Calculated properties

r²SCAN+rVV10 gives a surface O atom (bonded to H and Al, and to Si of the adsorbate; donating an H bond to Cl; 0.4 Å below the adsorbate-free surface's top heavy atom) beside reacted Si(nPr)Cl3 (split into C3H7Cl2Si (on O) and Cl (with no bond to the surface)) on a-Al₂O₃ with OH coverage of 7.2 nm⁻² (coverage 0.90 per nm²) (remark: one small patch, and a learned potential made the glass; the surface is metastable, as it has a lower form; other products may be lower) a bond distance R(O–H) of 1.06 angstrom, a bond distance R(O–Al) of 1.98 angstrom, a r(O_surf–Si_ads) of 1.66 angstrom and a H···A contact length of the donated hydrogen bond (A = Cl) of 1.80 angstrom. r²SCAN+rVV10 predicts that a surface O atom (bonded to H and Si, and to Ta of the adsorbate; donating an H bond to O; 0.1 Å below the adsorbate-free surface's top heavy atom) beside intact adsorbed Ta(OEt)5 on α-cristobalite SiO2(101) with 4.9 single silanols per nm² (coverage 0.61 per nm²) has a bond distance R(O–H) of 1.00 angstrom, a bond distance R(O–Si) of 1.65 angstrom, a r(O_surf–Ta_ads) of 2.29 angstrom and a H···A contact length of the donated hydrogen bond (A = O) of 1.72 angstrom. r²SCAN+rVV10 predicts that an O atom (bonded to H and C, and to Hf of the surface; donating an H bond to O) of intact adsorbed acetylacetone (enol) on clean monoclinic HfO₂(001) slab (coverage 0.95 per nm²) (remark: the surface is metastable, as it has a lower form; at best metastable, as a reacted form is lower; a bond of the surface opens) has a bond distance R(O–H) of 0.98 angstrom, a bond distance R(O–C) of 1.47 angstrom, an O–Hf bond length to the surface of 2.31 angstrom, a H···A contact length of the donated hydrogen bond (A = O) of 1.73 angstrom and a height relative to the topmost heavy atom of the surface before adsorption of 0.9 angstrom. r²SCAN+rVV10 gives an O atom (in CH4GaO; bonded to H and Ga, and to Ga of the surface) of the adsorbed product of the step O-GaMe2* + H2O → O-GaMe(OH)* + CH4 (earlier: GaMe3 binds at O-H and loses Me as CH4) on amorphous InGaZnO4 with 6.9 OH per nm² (coverage 0.86 per nm²) (remark: one small patch, and a learned potential made the glass; the surface is metastable, as it has a lower form; the product may have lower forms) a bond distance R(O–H) of 0.96 angstrom, a bond distance R(O–Ga) of 1.99 angstrom, an O–Ga bond length to the surface of 1.91 angstrom and a height relative to the topmost heavy atom of the surface before adsorption of 0.6 angstrom. r²SCAN+rVV10 gives a surface O atom (bonded to H and Zn; accepting 2 H bonds from O; level with the surface's top heavy atom; one of 4 alike) of hydroxylated wurtzite ZnO(10-10), with 3.0 terminal OH, 3.0 bridging OH and 3.0 H2O per nm² a bond distance R(O–H) of 0.96 angstrom, a bond distance R(O–Zn) of 1.93 angstrom and a d_min(H···A) for H-bonds accepted from O of 1.68 angstrom.